When Zr8Zn4InGa3 (Immm) is calculated with SOGGA (remark: doubtful: it includes the strain energy of another functional's geometry), the energy of mixing from Zr2ZnIn and Zr2ZnGa in the I4/mmm structure is 2.497 meV/atom.